First-principles data

OH-terminated α-cristobalite SiO2(101) with 4.9 OH nm⁻² as single silanols, reaction O-H* + Al(iBu)3 → O-Al(iBu)2* + isobutane (first ligand exchange), 1.63 nm² surface cell
functional: r2SCAN+rVV10
H-C distance at the transition state (a bond that the reaction forms): 1.63 Å
Al-O distance at the transition state (a bond that the reaction forms): 1.89 Å
O-H distance at the transition state (a bond that the reaction breaks): 1.12 Å
Al-C distance at the transition state (a bond that the reaction breaks): 2.07 Å
lower bound on the transition state's imaginary frequency: 874 cm-1

hydroxylated bixbyite Y2O3(111), with 3.1 bridging OH per nm², reaction O-Y(MeCp)2* + H2O → O-Y(MeCp)(OH)* + MeCpH (co-reactant's ligand exchange; following O-H* + Y(MeCp)3 → O-Y(MeCp)2* + MeCpH; the grafted Y is bonded to one O and one OH of the surface), 1.94 nm² cell
functional: r2SCAN+rVV10
H-C distance at the transition state (a bond that the reaction forms): 1.28 Å
Y-O distance at the transition state (a bond that the reaction forms): 2.15 Å
O-H distance at the transition state (a bond that the reaction breaks): 1.41 Å
Y-C distance at the transition state (a bond that the reaction breaks, shortest of 5): 2.93 Å
Y-C distance at the transition state (a bond that the reaction breaks, longest of 5): 3.91 Å
lower bound on the transition state's imaginary frequency: 732 cm-1